Si_Ga at the 180° (21-30) domain wall in wurtzite GaN, IDB* domain wall, kink-to-kink distance 2½ cells, step carried by the kinks already present, charge state q = +1, planar defect density of 1 per 87 Å² of wall | r²SCAN on r²SCAN+rVV10 geometries (remark: not checked against measurements; uncorrected for its images' field, which can attract the wall) | easier-direction activation barrier for a domain-wall step across the defect 1.679 eV | activation energy of the single wall step that crosses the defect, taken in the harder direction 1.680 eV | overall energy barrier for the domain wall to pass the defect, easier direction 1.679 eV | highest overall energy barrier for domain-wall motion past the defect in the harder direction 1.734 eV
La_Al at the 180° (21-30) domain wall in wurtzite AlN, IDB* domain wall, kink-to-kink distance 2½ cells, step carried by the kinks already present, charge state q = 0, planar defect density of 1 per 82 Å² of wall | r²SCAN on r²SCAN+rVV10 geometries (remark: not checked against measurements) | easier-direction activation barrier for a domain-wall step across the defect 0.735 eV | activation energy of the single wall step that crosses the defect, taken in the harder direction 0.803 eV | overall energy barrier for the domain wall to pass the defect, easier direction 1.241 eV | highest overall energy barrier for domain-wall motion past the defect in the harder direction 1.280 eV | ΔE‡ for motion of the undefected domain wall, same area of wall 1.027 eV
Y_Al at the 180° (10-10) domain wall in wurtzite AlN, inversion domain boundary of zigzag IDB* type, charge state 0, wall area per defect 185 Å², wall advancing as a flat plane | LDA on r²SCAN+rVV10 geometries (remark: not checked against measurements) | easier-direction activation barrier for a domain-wall step across the defect 5.685 eV | activation energy of the single wall step that crosses the defect, taken in the harder direction 5.870 eV | overall energy barrier for the domain wall to pass the defect, easier direction 5.895 eV | highest overall energy barrier for domain-wall motion past the defect in the harder direction 5.895 eV | ΔE‡ for motion of the undefected domain wall, same area of wall 5.791 eV
polar orthorhombic Pca2₁ Hf0.5Zr0.5O2 with Si on an Hf site paired with a vacant O site at the 180° domain wall on (010), tetragonal distortion in antiphase across a Pbca-like boundary, polar layers not offset, cation planes alternating along the c axis, net charge 0, pair at nonpolar parent coordinates (0, 0, 0) and (0.25, -0.25, 0.25), O site of coordination number 3, 53 Å² of boundary per pair, boundary motion with O traversing the cation plane | PBEsol on r²SCAN+rVV10 geometries (remark: not checked against measurements; the defect partly reverses its neighbours; a lower path may be missing; an upper bound) | easier-direction activation barrier for a domain-wall step across the defect 0.385 eV | activation energy of the single wall step that crosses the defect, taken in the harder direction 0.718 eV | overall energy barrier for the domain wall to pass the defect, easier direction 1.474 eV | highest overall energy barrier for domain-wall motion past the defect in the harder direction 1.474 eV
vacant N site at the (21-30)-oriented 180° domain wall in w-AlN, IDB* domain wall, kink-to-kink distance 2½ cells, step carried by the kinks already present, charge state q = +3, planar defect density of 1 per 82 Å² of wall | r²SCAN on r²SCAN+rVV10 geometries (remark: not checked against measurements; one structure has almost no gap; uncorrected for its images' field, which can attract the wall) | easier-direction activation barrier for a domain-wall step across the defect 0.570 eV | activation energy of the single wall step that crosses the defect, taken in the harder direction 0.581 eV | overall energy barrier for the domain wall to pass the defect, easier direction 1.593 eV | highest overall energy barrier for domain-wall motion past the defect in the harder direction 2.052 eV
Zr_Hf at the 180° domain wall on (010) in polar orthorhombic HfO2 (space group Pca2_1), with the tetragonal pattern reversed and the polar layers in register, which is locally Pbca, charge 0, defect at (0, 0, 0) of the non-polar parent's cell, one defect per 53 Å² of wall, wall moving with oxygen staying in its cation tetrahedron | LDA on r²SCAN+rVV10 geometries (remark: not checked against measurements) | easier-direction activation barrier for a domain-wall step across the defect 1.968 eV | activation energy of the single wall step that crosses the defect, taken in the harder direction 1.975 eV | overall energy barrier for the domain wall to pass the defect, easier direction 1.975 eV | highest overall energy barrier for domain-wall motion past the defect in the harder direction 1.975 eV | ΔE‡ for motion of the undefected domain wall, same area of wall 1.975 eV
Lu_Ga at the 180° (10-10) domain wall in wurtzite GaN, inversion domain boundary of zigzag IDB* type, charge state 0, wall area per defect 99 Å², wall advancing as a flat plane | LDA on r²SCAN+rVV10 geometries (remark: not checked against measurements) | easier-direction activation barrier for a domain-wall step across the defect 3.329 eV | activation energy of the single wall step that crosses the defect, taken in the harder direction 3.485 eV | overall energy barrier for the domain wall to pass the defect, easier direction 3.565 eV | highest overall energy barrier for domain-wall motion past the defect in the harder direction 3.583 eV | ΔE‡ for motion of the undefected domain wall, same area of wall 3.459 eV
Sc_Hf at the 180° domain wall on (100) in polar orthorhombic HfO2 (space group Pca2_1), with the tetragonal pattern reversed and the polar layers in register, charge -1, defect at (0, 0, 0) of the non-polar parent's cell, one defect per 51 Å² of wall, wall moving with oxygen crossing the cation plane | r²SCAN on r²SCAN+rVV10 geometries (remark: not checked against measurements; uncorrected for its images' field, which can attract the wall) | easier-direction activation barrier for a domain-wall step across the defect 0.049 eV | activation energy of the single wall step that crosses the defect, taken in the harder direction 0.206 eV | overall energy barrier for the domain wall to pass the defect, easier direction 0.200 eV | highest overall energy barrier for domain-wall motion past the defect in the harder direction 0.206 eV
a vacancy of O at the 180° domain wall on (010) in polar orthorhombic (Pca21) HfO2, with the tetragonal pattern reversed and the polar layers in register, which is locally Pbca, charge 0, defect at (0.25, 0.75, 0.25) of the non-polar parent's cell, 3-fold O site, one defect per 106 Å² of wall, wall moving with oxygen crossing the cation plane | LDA on r²SCAN+rVV10 geometries (remark: not checked against measurements) | easier-direction activation barrier for a domain-wall step across the defect 1.293 eV | activation energy of the single wall step that crosses the defect, taken in the harder direction 1.355 eV | overall energy barrier for the domain wall to pass the defect, easier direction 1.576 eV | highest overall energy barrier for domain-wall motion past the defect in the harder direction 1.591 eV | ΔE‡ for motion of the undefected domain wall, same area of wall 1.542 eV
C in place of N at the 180° domain wall on (21-30) in wurtzite AlN, an IDB* with a kink every 2½ cells, whose step moves those kinks, at +4% biaxial strain across the polar axis, charge -1, one defect per 83 Å² of wall | HSE06 on r²SCAN+rVV10 geometries (remark: not checked against measurements; uncorrected for its images' field, which can attract the wall) | easier-direction activation barrier for a domain-wall step across the defect 0.499 eV | activation energy of the single wall step that crosses the defect, taken in the harder direction 0.501 eV | overall energy barrier for the domain wall to pass the defect, easier direction 0.712 eV | highest overall energy barrier for domain-wall motion past the defect in the harder direction 0.723 eV
a vacancy of O at the 180° domain wall on (010) in polar orthorhombic (Pca21) Hf0.5Zr0.5O2, with the tetragonal pattern reversed and the polar layers in register, which is locally Pbca, cations ordered in planes that alternate along c, charge +1, defect at (0.25, 0.25, 0.25) of the non-polar parent's cell, 4-fold O site, one defect per 53 Å² of wall, wall moving with oxygen crossing the cation plane | LDA on r²SCAN+rVV10 geometries (remark: not checked against measurements; uncorrected for its images' field, which can attract the wall) | easier-direction activation barrier for a domain-wall step across the defect 0.926 eV | activation energy of the single wall step that crosses the defect, taken in the harder direction 0.946 eV | overall energy barrier for the domain wall to pass the defect, easier direction 0.942 eV | highest overall energy barrier for domain-wall motion past the defect in the harder direction 0.964 eV
Ta in place of Hf paired with N in place of O at the 180° domain wall on (010) in polar orthorhombic (Pca21) Hf0.5Zr0.5O2, tetragonal distortion in antiphase across a Pbca-like boundary, polar layers not offset, cation planes alternating along the c axis, net charge 0, pair at nonpolar parent coordinates (0, 0, 0) and (0.25, -0.25, -0.25), O site of coordination number 3, 53 Å² of boundary per pair, boundary motion with O traversing the cation plane | r²SCAN+rVV10 (remark: not checked against measurements) | easier-direction activation barrier for a domain-wall step across the defect 0.763 eV | activation energy of the single wall step that crosses the defect, taken in the harder direction 1.060 eV | overall energy barrier for the domain wall to pass the defect, easier direction 0.763 eV | highest overall energy barrier for domain-wall motion past the defect in the harder direction 1.103 eV | ΔE‡ for motion of the undefected domain wall, same area of wall 0.743 eV
tetragonal PbTiO3 with an oxygen vacancy at a 180° domain wall on the (100) plane, SrTiO3-clamped a and b axes, net charge +2 on the defect, crystal coordinates (0, 0.5, 0.5) in the non-polar parent cell, defect density on the wall 1 per 65 Å², wall moving as a whole flat front | r²SCAN on r²SCAN+rVV10 geometries (remark: not checked against measurements; uncorrected for its images' field, which can attract the wall) | easier-direction activation barrier for a domain-wall step across the defect 0.238 eV | activation energy of the single wall step that crosses the defect, taken in the harder direction 0.452 eV | overall energy barrier for the domain wall to pass the defect, easier direction 0.633 eV | highest overall energy barrier for domain-wall motion past the defect in the harder direction 0.634 eV
F_O at the 180° domain wall on (010) in polar orthorhombic Hf0.5Zr0.5O2 (space group Pca2_1), wall: locally Pbca with tetragonal pattern reversed and polar layers in register, cation order: alternating planes along c, charge: +1, defect position: (0.25, 0.25, 0.25) in nonpolar parent cell, site: O (CN 4), wall area per defect: 53 Å², wall motion: O crosses cation plane | HSE06 on r²SCAN+rVV10 geometries (remark: not checked against measurements; uncorrected for its images' field, which can attract the wall) | easier-direction activation barrier for a domain-wall step across the defect 0.938 eV | activation energy of the single wall step that crosses the defect, taken in the harder direction 0.980 eV | overall energy barrier for the domain wall to pass the defect, easier direction 0.990 eV | highest overall energy barrier for domain-wall motion past the defect in the harder direction 0.999 eV
Sr_Hf at the 180° domain wall on (010) in polar orthorhombic HfO2 (space group Pca2_1), sign-flipped tetragonal distortion, zero polar-layer shift, Pbca-like at the wall, q = -2, defect at x = 0, y = 0, z = 0 of the nonpolar parent cell, areal density 1/(53 Å²) on the wall, wall migration with oxygen passing through the plane of cations | r²SCAN+rVV10 (remark: not checked against measurements; uncorrected for its images' field, which can attract the wall) | easier-direction activation barrier for a domain-wall step across the defect 0.821 eV | activation energy of the single wall step that crosses the defect, taken in the harder direction 0.919 eV | overall energy barrier for the domain wall to pass the defect, easier direction 0.985 eV | highest overall energy barrier for domain-wall motion past the defect in the harder direction 1.090 eV
N_O at the 180° domain wall on (110) in polar orthorhombic Hf0.5Zr0.5O2 (space group Pca2_1), with the tetragonal pattern reversed and the polar layers in register, cations ordered in planes that alternate along c, charge -1, defect at (0.25, 0.25, 0.25) of the non-polar parent's cell, 4-fold O site, one defect per 74 Å² of wall, wall moving with oxygen crossing the cation plane | LDA on r²SCAN+rVV10 geometries (remark: not checked against measurements; depends on the cell's width; uncorrected for its images' field, which can attract the wall) | easier-direction activation barrier for a domain-wall step across the defect 0.112 eV | activation energy of the single wall step that crosses the defect, taken in the harder direction 0.321 eV | overall energy barrier for the domain wall to pass the defect, easier direction 0.412 eV | highest overall energy barrier for domain-wall motion past the defect in the harder direction 0.432 eV
Bi substituting for Ba at the 180° domain wall on (100) in tetragonal BaTiO3, SrTiO3-clamped a and b axes, net charge +1 on the defect, crystal coordinates (0, 0, 0) in the non-polar parent cell, defect density on the wall 1 per 65 Å², wall moving as a whole flat front | LDA on r²SCAN+rVV10 geometries (remark: not checked against measurements; the defect partly reverses its neighbours; uncorrected for its images' field, which can attract the wall; may not be converged with the cell's length) | easier-direction activation barrier for a domain-wall step across the defect 0.180 eV | activation energy of the single wall step that crosses the defect, taken in the harder direction 0.547 eV | overall energy barrier for the domain wall to pass the defect, easier direction 0.563 eV | highest overall energy barrier for domain-wall motion past the defect in the harder direction 0.564 eV
F in place of N at the 180° domain wall on (10-10) in wurtzite GaN, the zigzag inversion boundary IDB*, charge +2, one defect per 99 Å² of wall, wall moving held flat | LDA on r²SCAN+rVV10 geometries (remark: not checked against measurements; uncorrected for its images' field, which can attract the wall) | easier-direction activation barrier for a domain-wall step across the defect 2.791 eV | activation energy of the single wall step that crosses the defect, taken in the harder direction 3.368 eV | overall energy barrier for the domain wall to pass the defect, easier direction 3.833 eV | highest overall energy barrier for domain-wall motion past the defect in the harder direction 3.874 eV
(Sc_Al, V_N) defect pair at the 180° domain wall parallel to (21-30) in hexagonal wurtzite AlN, stepped IDB* (a kink each 2½ cells), propagating through movement of those kinks, net defect charge +1, defect coordinates (0.333, 0.667, 0) and (0.667, 0.333, 0) referred to the cell of the nonpolar parent phase, one defect in each 82 Å² of wall | LDA on r²SCAN+rVV10 geometries (remark: not checked against measurements; uncorrected for its images' field, which can attract the wall) | easier-direction activation barrier for a domain-wall step across the defect 0.192 eV | activation energy of the single wall step that crosses the defect, taken in the harder direction 0.195 eV | overall energy barrier for the domain wall to pass the defect, easier direction 1.364 eV | highest overall energy barrier for domain-wall motion past the defect in the harder direction 1.368 eV
N_O at the 180° domain wall on (010) in polar orthorhombic HfO2 (space group Pca2_1), tetragonal order retained and polar layers in registry across the DW, defect charge -1, site (0.25, 0.75, 0.25) of the nonpolar reference cell, O site coordination 3, 1 defect/106 Å² of DW, DW propagation by intra-tetrahedral O displacement | r²SCAN+rVV10 (remark: not checked against measurements; uncorrected for its images' field, which can attract the wall) | easier-direction activation barrier for a domain-wall step across the defect 0.247 eV | activation energy of the single wall step that crosses the defect, taken in the harder direction 0.247 eV | overall energy barrier for the domain wall to pass the defect, easier direction 0.648 eV | highest overall energy barrier for domain-wall motion past the defect in the harder direction 0.650 eV
Y in place of Hf at the 180° domain wall on (010) in polar orthorhombic (Pca21) Hf0.5Zr0.5O2, with the tetragonal pattern reversed and the polar layers in register, which is locally Pbca, cations ordered in planes that alternate along c, at +1% biaxial strain across the polar axis, charge -1, defect at (0, 0, 0) of the non-polar parent's cell, one defect per 53 Å² of wall, wall moving with oxygen crossing the cation plane | LDA on r²SCAN+rVV10 geometries (remark: not checked against measurements; uncorrected for its images' field, which can attract the wall) | easier-direction activation barrier for a domain-wall step across the defect 0.836 eV | activation energy of the single wall step that crosses the defect, taken in the harder direction 0.870 eV | overall energy barrier for the domain wall to pass the defect, easier direction 0.836 eV | highest overall energy barrier for domain-wall motion past the defect in the harder direction 0.876 eV
Ta in place of Zr at the 180° domain wall on (010) in polar orthorhombic (Pca21) ZrO2, with the tetragonal pattern reversed and the polar layers in register, which is locally Pbca, charge +1, defect at (0, 0, 0) of the non-polar parent's cell, one defect per 54 Å² of wall, wall moving with oxygen crossing the cation plane | LDA on r²SCAN+rVV10 geometries (remark: not checked against measurements; uncorrected for its images' field, which can attract the wall) | easier-direction activation barrier for a domain-wall step across the defect 0.831 eV | activation energy of the single wall step that crosses the defect, taken in the harder direction 0.853 eV | overall energy barrier for the domain wall to pass the defect, easier direction 0.862 eV | highest overall energy barrier for domain-wall motion past the defect in the harder direction 0.863 eV
K substituting for Li at a (11-20)-oriented 180° domain wall in R3c LiNbO3, Y-type wall, q = 0, defect at (0.25, 0.25, 0.25) in the rhombohedral cell of the paraelectric parent, 82 Å² of wall per defect | PBEsol on r²SCAN+rVV10 geometries (remark: not checked against measurements) | easier-direction activation barrier for a domain-wall step across the defect 0.063 eV | activation energy of the single wall step that crosses the defect, taken in the harder direction 0.138 eV | overall energy barrier for the domain wall to pass the defect, easier direction 0.279 eV | highest overall energy barrier for domain-wall motion past the defect in the harder direction 0.280 eV | ΔE‡ for motion of the undefected domain wall, same area of wall 0.172 eV
La_Zr at the 180° domain wall on (010) in polar orthorhombic ZrO2 (space group Pca2_1), sign-flipped tetragonal distortion, zero polar-layer shift, Pbca-like at the wall, q = -1, defect at x = 0, y = 0, z = 0 of the nonpolar parent cell, areal density 1/(54 Å²) on the wall, wall migration with oxygen passing through the plane of cations | r²SCAN+rVV10 (remark: not checked against measurements; uncorrected for its images' field, which can attract the wall) | easier-direction activation barrier for a domain-wall step across the defect 0.646 eV | activation energy of the single wall step that crosses the defect, taken in the harder direction 0.730 eV | overall energy barrier for the domain wall to pass the defect, easier direction 0.742 eV | highest overall energy barrier for domain-wall motion past the defect in the harder direction 0.825 eV